Zn6S2TeSe3 [#1] (-0.75% uniaxial strain along [001]) was studied in GGA-PBEsol, where its theoretical E_g (direct) equals 1.324 eV.

AlBNP [#156] (+1.5% biaxial strain in the (0001) plane) was studied in HSE12s, where its theoretical E_g (direct) equals 2.161 eV.

Within DSH, Zr3SSe5 [P3m1] (+2% biaxial strain in the (0001) plane, other dimensions held) is found to have a theoretical E_g (direct) of 1.853 eV.

NaScS2 [#166] (on the lattice of NaAlS2) was studied in HSE, where its theoretical E_g (direct) equals 3.476 eV.

Within HSE, SnPbSi2O8 [#10] is found to have a theoretical E_g (direct) of 2.529 eV.

PdSiSO2 [#51] (at 4 GPa) was studied in HSE (remark: doubtful), where its theoretical E_g (direct) equals 1.524 eV.

LaPtSbO6 [#149] (+1.6% biaxial strain in the (0001) plane, other dimensions held) was studied in HSE12, where its theoretical E_g (direct) equals 4.617 eV.

K3AuSe2 [#167] was studied in evGW@r2SCAN, where its theoretical E_g (direct) equals 4.645 eV.

2H-CuAlO2 [P63/mmc] (+2% biaxial strain in the (11-20) plane) was studied in DD-RSH-CAM, where its theoretical E_g (direct) equals 5.076 eV.

Within HSEsol, ordered YSc0.5In0.5N2 [#123] (+3% biaxial strain in the (001) plane, other dimensions held) is found to have a theoretical E_g (direct) of 0.318 eV.

SrAlInSnO6 [R3] (-2% biaxial strain in the (11-20) plane) was studied in r2SCAN+D3(BJ), where its theoretical E_g (direct) equals 3.653 eV.

Within r2SCANh, KLaCs2I6 [#146] is found to have a theoretical E_g (direct) of 4.724 eV.

Within GGA-PBEsol, ordered Ga0.75Al0.25Sb0.25As0.75 [#38] is found to have a theoretical E_g (direct) of 0.225 eV.

Within DSH, Cs2SeCl4Br2 [I4/mmm] (-3% biaxial strain in the (001) plane) is found to have a theoretical E_g (direct) of 4.233 eV.

Within HISS, KScTe2 [#166] is found to have a theoretical E_g (direct) of 2.683 eV.

K2RbBiF6 [#146] (+3% biaxial strain in the (11-20) plane) was studied in DD-RSH-CAM, where its theoretical E_g (direct) equals 9.470 eV.